Calculated properties

- monoclinic Fe$_2$Y$_2$Si$_2$C in C2/m, #12: r2SCAN (remark: With all its spins parallel, the crystal lies 48 meV per spin above this order in r2SCAN, which is far less than in the model. So its spins don't follow the model, and none of these values can be relied on) Weiss constant θ -769 K
- trigonal Ga$_2$CaGe$_2$ in P$\bar{3}$m1, #164: r2SCAN electron occupation of the 4p subshell per germanium atom 3.3, DOS-weighted average of E − E$_F$ over occupied Ge 4p states -2.96 eV
- BaPbIn2I6 in R3: r2SCAN+rVV10 energy above the convex hull 91 meV per atom, cohesive energy of the solid 2.90 eV/atom, crystallographic density D$_x$ 4.69 g/cc, formation enthalpy with spin-orbit coupling -0.927 eV/atom
- triclinic C$_{13}$H$_{11}$N$_3$O$_2$S in P$\bar{1}$, #2: HSE06 theoretical minimum direct energy gap 4.09 eV, theoretical electronic band gap E$_g$ with SOC included 4.01 eV
- tetragonal SnPd$_5$Ca$_2$ in I4mm, #107: r2SCAN lightness (L*) 78, CIELAB a* (+ red, − green) 4, CIELAB b* (+ yellow, − blue) 4, CIELAB chroma C* 5
- monoclinic barium metasilicate in P2$_1$/c, #14: r2SCAN valence-band separation E$_{v1}$ − E$_{v2}$ 0.00 eV
- monoclinic Sc$_2$Te in C2/m, #12: r2SCAN+rVV10 average net Bader charge per Sc atom 0.73 e, average net Bader charge per Te atom -1.46 e
- monoclinic Y$_4$N$_2$Se$_2$S in C2/m, #12: r2SCAN shifted to the HSE06 gap theoretical onset–gap separation (E$_{onset}$ − E$_{gap}$) 0.68 eV, lowest photon energy with direct absorption coefficient α$_{dir}$ ≥ 10 μm⁻¹ 3.68 eV, direct absorption coefficient at 589 nm 0.00 per μm, photovoltaic efficiency limit of a 0.5 μm film from direct optical transitions 5.5 %
- trigonal MgSmKCl$_6$ in P$\bar{3}$1c, #163: r2SCAN+rVV10 (remark: 4f levels left out) theoretical energy band gap 5.57 eV
- tetragonal Mn$_2$NbTa in P4/mmm, #123: r2SCAN average net Bader charge per Ta atom 0.68 e, average net Bader charge per Nb atom 0.79 e, average net Bader charge per Mn atom -0.74 e
- rhombohedral In$_3$KCs$_2$F$_{12}$ in R$\bar{3}$m, #166: r2SCAN principal EFG component V$_{zz}$ at the Cs site -1.96 ×10²¹ V/m², asymmetry parameter η of the Cs EFG tensor 0.00, magnitude of e²qQ/h at the Cs site 0.162 MHz, highest NQR transition frequency for Cs 0.035 MHz, principal EFG component V$_{zz}$ at the K site 3.01 ×10²¹ V/m², asymmetry parameter η of the K EFG tensor 0.00
- EuYSi4N7 in P63mc: r2SCAN N$_v$ at 300 K 8.7e+20 cm⁻³, VB1–VB2 splitting in the spin channel of the VBM 0.00 eV, depth of the opposite-spin valence-band top below the VBM 2.44 eV
- La2YCu6 in P6/mmm: r2SCAN electron occupation of the 5d subshell per lanthanum atom 2.5, DOS-weighted average of E − E$_F$ over occupied La 5d states -2.32 eV, electron occupation of the 4f subshell per lanthanum atom 0.2, DOS-weighted average of E − E$_F$ over occupied La 4f states -1.93 eV, electron occupation of the 4d subshell per yttrium atom 2.1, DOS-weighted average of E − E$_F$ over occupied Y 4d states -2.25 eV
- tetragonal Ga$_2$Zn$_2$Ba in I4/mmm, #139: r2SCAN unscreened plasma frequency 5.42 eV, square root of the mean-square Fermi velocity 7.97 ×10⁵ m/s, ρλ 13.9 ×10⁻¹⁶ Ω m², smallest principal plasma frequency 5.37 eV, ω$_p$,max 5.50 eV, resistivity–mean free path product along the best axis 13.5 ×10⁻¹⁶ Ω m²
- tetragonal AgHfSc$_4$ in P4/mmm, #123: r2SCAN abs(m$_{spin}$) on Sc (SOC) 0.27 μB
- AgSc6S4 in Cmcm: r2SCAN electron occupation of the 4d subshell per silver atom 9.7, DOS-weighted average of E − E$_F$ over occupied Ag 4d states -5.26 eV, electron occupation of the 3d subshell per scandium atom 1.9, DOS-weighted average of E − E$_F$ over occupied Sc 3d states -2.70 eV, electron occupation of the 3p subshell per sulfur atom 4.7, DOS-weighted average of E − E$_F$ over occupied S 3p states -5.56 eV